First-principles data

We ran hybrid DFT (HSE06) on the (11-20) rubidium nickel tribromide surface in P63/mmc (7.2-Å-thick slab) (remark: not the ground state) and found that its surface energy is 0.1 J/m². When the (110) InPdPtSc surface in F-43m (6.9-Å-thick slab) is calculated with MACE-MPA-0 (machine-learned potential), the surface energy is 1.0 J/m². We ran DFT (r2SCAN) on the (11-20) PtCo2Ir surface in R-3m (4.0-Å-thick slab) and found that its surface energy is 2.4 J/m². When the (110) ScY4Se4 surface in I4/m (6.2-Å-thick slab) is calculated with DFT (r2SCAN), the surface energy is 0.8 J/m². When the (110) W2NbGe2Si4 surface in I4mm (9.2-Å-thick slab) is calculated with HISS (remark: doubtful: it includes the strain energy of another functional's geometry), the surface energy is 2.4 J/m². When the (100) Sc2Y2CSb2 surface in I4/mmm (11.1-Å-thick slab) is calculated with hybrid DFT (HSE06) (remark: doubtful: it includes the strain energy of another functional's geometry), the surface energy is 1.1 J/m². We ran PET-OMat-S+D3(BJ) (machine-learned potential) on the (010) Cs2Ge3Te5 surface in C2/m (6.5-Å-thick slab) and found that its surface energy is 0.3 J/m². We ran DFT (r2SCAN) on the (110) surface of MgInSnBi in P4mm (12.2 Å film) (remark: doubtful: the cells may differ in a second way, such as a distortion that only some of them made, so their differences needn't come from the stated change) and found that its surface energy is 0.4 J/m².